compound & space group & theory & ⟨d_NN⟩ (Pb site, 6-fold coordination) [angstrom] \\
\hline
Pb2Hf2ZrO8 (lead hafnium zirconium oxide) & C2/m & DFT (r2SCAN) & 2.667 \\
PbTiAs2O8 & C2/m & hybrid DFT (HSE06) & 2.650 \\
PbBiSbTe4 & P21/m & r²SCAN+rVV10 & 3.222 \\
PbHg4Se2Te3 & C2/m & DFT (PBEsol) & 3.037 \\
SnPb5Se3TeS2 & Cm & DFT (PBEsol) & 3.049 \\
SnPb5SeTe5 & Cm & DFT (r2SCAN) & 3.243 \\
BaPbTiSe4 (barium lead titanium selenide) & P21/m & DFT (r2SCAN) & 3.195 \\
Sn2Pb3STe4 & C2/m & DFT (r2SCAN) & 3.197 \\
SrPb5Se6 (strontium lead selenide) & C2/m & hybrid DFT (HSE06) & 3.094 \\
Sr4PbSnS6 (strontium lead tin sulfide) & C2/m & DFT (r2SCAN) & 3.022 \\
Pb2GeTe4 & P21/m & DFT (r2SCAN) & 3.369 \\
La4PbAsTe2 & P2/m & DFT (r2SCAN) & 3.199 \\